When the N-N pair (NO–NO) in anatase TiO₂ in I4₁/amd (charge -1, spin 1/2, about C1 symmetry, nucleus: O with 3 Ti at 1.93 to 1.99 Å, 2.76 Å from the atom with the most spin) is calculated with r2SCAN on HSE06 geometries (remark: this charge is never the stable one; in a test radical the isotropic part was over 25% off the all-electron value), the a_iso(¹⁷O) is -10.7 MHz and the ¹⁷O anisotropic HFCC A_aniso (A∥ = A_iso + 2A_aniso) is -5.63 MHz. We ran rev-vdW-DF2 on r2SCAN+rVV10 geometries on one Ar atom in HfAl₂O₅ (amorphous) (at one cell's bottleneck, in a ring of 4 Al, 2 Hf and 6 O atoms, centred 1.37 Å from the nearest atom of the undisturbed glass, closest contact Ar to Al 2.30 Å) (remark: not checked against measurements; a learned potential made the glass; bonds of the glass change; the top is approximate, as no saddle converged) and found that its permeation barrier (highest point on the lowest-barrier path through the glass, relative to the free gas) is 5.42 eV and its E_TS − E_min for diffusion (TS: highest point of the easiest path through the glass, min: lowest-energy site) is 3.78 eV. When a C atom (in C13H17O4Zr; bonded to 3 H and O) of the adsorbed product of the step O-Zr(MeCp)2(OMe)* + O3 → O-Zr(MeCp)(OMe)(MeCpO3)* (earlier: Zr(MeCp)2Me(OMe) binds at O-H and loses Me as CH4) on α-cristobalite SiO₂(101) slab with single (Q3) silanols at a coverage of 4.9 nm⁻² (surface coverage 0.61 nm⁻²) is calculated with HSE06 ΔSCF on r2SCAN+rVV10 geometries (remark: not checked against measurements; the product may have lower forms), the core-level C 1s binding-energy shift (relative to C bonded to 3 H and O in gaseous Zr(MeCp)2Me(OMe)) is 0.71 eV. When substitutional Fe on the Ag site at the 1/2⟨110⟩ edge dislocation in Ag in Fm-3m (Burgers vector b = 1/2⟨110⟩, ξ = ⟨112⟩, glide on (111), linear defect density of 1 per 9.9 Å) is calculated with r2SCAN on PBEsol geometries (remark: this method missed its lab check), the binding energy to the dislocation (positive = attractive) is 0.05 eV. When a S-on-O substitution (SO) in ordered Hf₀.₅Zr₀.₅O₂ in Pc (O position, neighbour shell 2 Hf + 1 Zr averaging 2.11 Å, spin moment 1 μB at q = +1, 0 μB at q = 0) is calculated with HISS (remark: one charge is never the lowest (negative U); the host also self-traps holes; such values missed their lab check), the emission bandwidth at 0 K for hole capture by a center of charge 0 is 0.48 eV. We ran DFT-r2SCAN on brittle cleavage on a (111) plane containing an interstitial boron layer in Al in Fm-3m (B at the cleaved surface after relaxation, B areal density 3.63 nm⁻², i.e. 1 per 4 in-plane primitive cells, uncharged cell, interlayer spacing 2.30 Å at the cut) and found that its net Bader charge of boron is -3.61 e, its shortest boron-aluminum distance is 2.128 Å and its height h_B above the highest host surface atom is -1.36 Å. When an N atom (in C2H6N; bonded to 2 C, and to Ti of the surface) of the adsorbed product of the step ZrCp(NMe2)3 → Zr(C5H5)(NMe2)2* + NMe2* on clean TiN(100) slab (surface coverage 0.86 nm⁻²) is calculated with PBEsol ΔSCF on r2SCAN+rVV10 geometries (remark: not checked against measurements; the program warned about the relaxation's electronic state; the product may have lower forms; the hole is probably overscreened in this small cell), the core-level N 1s binding-energy shift (relative to N bonded to 2 C and Zr in gaseous ZrCp(NMe2)3, a mean over 3 such atoms, after adding the adsorbate-free surface's work function) is -2.05 eV. When the reaction CH* → C* + H* on Al-terminated Al3Ti(110) precovered with 10.7 C per nm² (supercell area of 1.4 nm²) is calculated with RPBE//rev-vdW-DF2 (remark: the surface itself rearranges; the layer rearranges into a lower form than its reference; an adsorbed state may be short-lived; the layer has a lower arrangement that the search missed; counts from the reactant's rearranged layer; may include a further rebuilding of the surface), the barrier height from the adsorbed reactant to the transition state is 1.39 eV. We ran DFT-r2SCAN on substitutional nitrogen (N_O) near the interface in an amorphous SiO₂-on-InGaZnO₄ stack, both layers amorphous (3.0 Å into the amorphous InGaZnO4 from interface 1, at a site bonded to 1 Ga + 1 In + 2 Zn, Fermi level at the VBM of amorphous InGaZnO4, against N2 molecules and O2 molecules) (remark: one site in one model; not converged with the cell's size; not checked against measurements) and found that its E_form(q = 0) is 4.75 eV. When an O atom (bonded to 4 In; 3.07 Å from the defect) at an O vacancy (charge 0; the missing O was bonded to 4 In; nearest metals In at 1.7 Å, In at 2.0 Å, In at 2.3 Å, In at 2.7 Å and In at 3.4 Å) in a-In₂O₃ is calculated with DFT-r2SCAN (remark: such values missed their lab check; a learned potential made the glass), the ¹⁷O NMR quadrupolar coupling parameter C_Q is 2.57 MHz and the EFG asymmetry parameter η is 0.04. We ran HSE06 on r2SCAN geometries on an O atom (bonded to 1 Ga and 3 Zn; 3.25 Å from the defect) at an O vacancy holding one H (charge +1; as H on metal; the missing O was bonded to 2 Ga and 1 Zn; nearest metals Zn at 1.9 Å, Ga at 2.0 Å, Ga at 3.1 Å, Zn at 3.3 Å and Zn at 3.5 Å) in a-Ga-Zn-O (cation ratio Ga:Zn = 1:1) (remark: such values missed their lab check; a learned potential made the glass) and found that its ¹⁷O NMR quadrupolar coupling parameter C_Q is 2.71 MHz. When ZrO₂ in the tetragonal P42/nmc structure with Nd replacing 6.25% of the cations, charge-balanced by vacancies on 1.56% of the O sites (lattice-matched to the polar phase's (111) plane under 0% biaxial strain, own minimum-energy orientation, cation disorder from a single Zr₃₀Nd₂O₆₃ SQS) is calculated with HSE06 on r2SCAN+rVV10 geometries (remark: the same calculation in r2SCAN+rVV10 missed its lab check; the tetragonal cell is distorted, and is tetragonal only on average), the ΔE vs. polar Pca21 film is 2.6 meV per formula unit. When a Si atom (bonded to 1 O at 1.69 Å, 1 N at 1.75 Å and 2 Si at 2.33 to 2.36 Å; bonded to the added O; 1.2 Å into the Si from the interface) at a regular Si-Si bond with added H and OH (charge 0; 1.0 Å into the Si from the interface) in a stack of nitrogen-containing SiO₂ on the (001) surface of silicon is calculated with HSE06 ΔSCF (remark: atoms' shifts narrowly missed their lab check; one small model of the interface; the frozen core made Si's shifts 12% too large in test molecules), the Si 2p binding energy shift with respect to the same atom without the defect is 0.70 eV. We ran DD-r2SCAN on Si on La's site in hexagonal La2O3 in P-3m1 (net spin 0 μB at charge +1 and 1 μB at charge 0) (remark: one charge is never the lowest (negative U); depends on the cell's size; the host also self-traps holes; such values missed their lab check) and found that its emission bandwidth at 0 K for hole capture by a center of charge 0 is 0.47 eV. We ran PBEsol on r2SCAN geometries on vacancy-mediated vanadium diffusion in Nb-Al compound NbAl₃ in I4/mmm (substituting for Al, as a complex with a vacant Al site) (remark: not checked against measurements) and found that its vacancy–solute binding energy, positive for attraction is 0.37 eV. When the reaction SiH3N(CH3)2* → N(CH3)2* + SiH3* on Si-terminated IrSi(011) (axes b < a < c) precovered with 2.5 CH2CHCH2 per nm² (supercell area of 1.57 nm²) is calculated with optB88-vdW//rev-vdW-DF2 (remark: the same calculation in rev-vdW-DF2 missed its lab check on clean surfaces' barriers; the layer rearranges into a higher form than its reference, and a lower one may exist; the path may rise further; any barrier to entering the layer is left out; only an estimate, as no saddle converged), the energy of the activated complex relative to the reactant in the gas phase is -0.20 eV.